pristine Co(0001), surface Co atom (bonded to 9 Co, and to 2 C of the adsorbate; 0.1 Å above the adsorbate-free surface's top heavy atom) beside intact adsorbed C2H4, surface coverage 1.19 nm⁻² by r2SCAN ΔSCF on r2SCAN+rVV10 geometries (remark: its calibration, in a metal, may not carry over; about the mean of a spin-split line) -> Co 2p3/2 core-level binding energy relative to EF (calibrated against one experimental peak) 778.48 eV
hydroxylated m-ZrO2(-111) slab with 4.5 bridge-bonded OH per nm² of surface, Co atom (bonded to 5 C and Co; one of 2 alike) of intact adsorbed dicobalt hexacarbonyl tert-butylacetylene, surface coverage 0.75 nm⁻² by r2SCAN ΔSCF on r2SCAN+rVV10 geometries (remark: its lab check passed, but had no case like this; its calibration, in a metal, may not carry over; at best metastable, as a reacted form is lower; less sure, as electrons probably drifted into a level that the hole pulls down; less sure for a transition metal in a compound) -> Co 2p3/2 binding energy (referenced to the vacuum level of the adsorbate-free surface, calibrated to one measured line) 786.22 eV
CoSi2(111) without adsorbates, its outer trilayer consisting of one Co plane between two Si planes, surface Co atom (bonded to 7 Si, and to I of the adsorbate; 0.5 Å below the adsorbate-free surface's top heavy atom; one of 3 alike) beside reacted SiI4 (split into I2Si (on Co and Si) and 2 × I (on Co and Si)), surface coverage 0.91 nm⁻² by PBEsol ΔSCF on r2SCAN+rVV10 geometries (remark: its lab check passed, but had no case like this; its calibration, in a metal, may not carry over; other products may be lower) -> Co 2p3/2 core-level binding energy relative to EF (calibrated against one experimental peak) 778.47 eV
Mo(110) slab with a p(2×1) array of O adatoms in threefold-coordinated hollows (½ monolayer), Co atom (in C12H10Co2O6; bonded to 6 C and Co) of reacted dicobalt hexacarbonyl tert-butylacetylene (rearranged), surface coverage 0.55 nm⁻² by r2SCAN ΔSCF on r2SCAN+rVV10 geometries (remark: its lab check passed, but had no case like this; its calibration, in a metal, may not carry over; other products may be lower; less sure for a transition metal in a compound) -> Co 2p3/2 core-level binding energy relative to EF (calibrated against one experimental peak) 780.52 eV
pristine NiSi(010) in the Pnma setting with b as the smallest lattice parameter, Co atom (bonded to 3 C, and to 2 Si and 2 Ni of the surface) of intact adsorbed CoCp(CO)2, surface coverage 0.89 nm⁻² by r2SCAN ΔSCF on r2SCAN+rVV10 geometries (remark: its lab check passed, but had no case like this; the thin slab distorts; the surface is metastable, as it has a lower form; partly dissociated, with a bond stretched by over 18%; its calibration, in a metal, may not carry over; less sure for a transition metal in a compound) -> Co 2p3/2 core-level binding energy relative to EF (calibrated against one experimental peak) 779.00 eV